Within EAM (force field), ZrNi6Al [P4/mmm] (+1.5% biaxial strain in the (110) plane) is found to have a lowest optical phonon at the zone centre (negative if imaginary) of 104.5 cm⁻¹.

Within rVV10, CdPb2I6 [P-31m] (at 1.5 GPa) is found to have a lowest optical phonon at the zone centre (negative if imaginary) of 13.62 cm⁻¹.

CaMn2As2 [P-3m1] (+3% biaxial strain in the (0001) plane) was studied in r²SCAN (remark: not the ground state), where its lowest optical phonon at the zone centre (negative if imaginary) equals 88.80 cm⁻¹.

cubic Laves phase Cr2Nb (+0.5% biaxial strain in the (001) plane) was studied in HISS, where its lowest optical phonon at the zone centre (negative if imaginary) equals 203.7 cm⁻¹.

Within PBEsol, 2H-AlCuO2 (+0.8% biaxial strain in the (10-10) plane) is found to have a lowest optical phonon at the zone centre (negative if imaginary) of 78.48 cm⁻¹.

pyrochlore Lu2V2O7 [Fd-3m] (+2.4% uniaxial strain along [110]) was studied in MACE-MPA-0 (machine-learned potential), where its lowest optical phonon at the zone centre (negative if imaginary) equals 15.81 cm⁻¹.

HfSc2Te4 [Cmmm] was studied in HSE06, where its lowest optical phonon at the zone centre (negative if imaginary) equals 27.25 cm⁻¹.

Within HSE06, ZnSc3C [Pm-3m] is found to have a lowest optical phonon at the zone centre (negative if imaginary) of 115.4 cm⁻¹.

Within PBEsol, Hf2Si3C4Ge [R3m] (at 6 GPa) is found to have a lowest optical phonon at the zone centre (negative if imaginary) of 27.54 cm⁻¹.

GaW2C [R3m] was studied in r²SCAN, where its lowest optical phonon at the zone centre (negative if imaginary) equals 84.16 cm⁻¹.

PdSbSe [Pmn21] was studied in PET-MAD-S 1.6 (machine-learned potential), where its lowest optical phonon at the zone centre (negative if imaginary) equals 66.42 cm⁻¹.

Within r²SCAN, Nb2MoHfGe2 [I4mm] is found to have a lowest optical phonon at the zone centre (negative if imaginary) of 76.57 cm⁻¹.

OsAgCsO4 [I-4] (on the lattice of CsNaOsO4) was studied in PBEsol, where its lowest optical phonon at the zone centre (negative if imaginary) equals 46.08 cm⁻¹.

Pd5AuAg2 [P2/m] was studied in EAM (force field), where its lowest optical phonon at the zone centre (negative if imaginary) equals 51.53 cm⁻¹.

Within MACE-MPA-0 (machine-learned potential), MgCs2C2O6 [R-3m] is found to have a lowest optical phonon at the zone centre (negative if imaginary) of 46.17 cm⁻¹.

Within r²SCAN, AlWSe4 [C2/m] is found to have a lowest optical phonon at the zone centre (negative if imaginary) of 56.46 cm⁻¹.

Within PBEsol, AlMgLiO3 [Imm2] is found to have a lowest optical phonon at the zone centre (negative if imaginary) of 287.5 cm⁻¹, a mean lattice thermal conductivity at 300 K of 22.30 W/(m K) and a mean lattice thermal conductivity at 300 K with a single isotope of each element of 22.77 W/(m K).

CsAg2ScP2O8 [P-3m1] (on the lattice of CsK2ScP2O8) was studied in HSE06, where its lowest optical phonon at the zone centre (negative if imaginary) equals -149.0 cm⁻¹.

Within PBEsol, ZnCdTe2 [R3m] is found to have a lowest optical phonon at the zone centre (negative if imaginary) of 24.93 cm⁻¹.

Within HSE06+D3(BJ), Bi2OSe2 [C2/m] (on the lattice of Bi2OS2) is found to have a lowest optical phonon at the zone centre (negative if imaginary) of 41.61 cm⁻¹.

WTa2SiC4 [P3m1] (-0.8% biaxial strain in the (0001) plane) was studied in HSE06, where its lowest optical phonon at the zone centre (negative if imaginary) equals 57.10 cm⁻¹.

Within PBEsol, SnAg2MgTe4 [P-42m] is found to have a lowest optical phonon at the zone centre (negative if imaginary) of 21.00 cm⁻¹.

Pd4Nb [I4/m] (-1.5% biaxial strain in the (001) plane) was studied in PET-OMat-S (machine-learned potential), where its lowest optical phonon at the zone centre (negative if imaginary) equals 131.1 cm⁻¹.

ZrSnCl6 [R-3] (+1.6% uniaxial strain along [0001]) was studied in r²SCAN, where its lowest optical phonon at the zone centre (negative if imaginary) equals 28.09 cm⁻¹.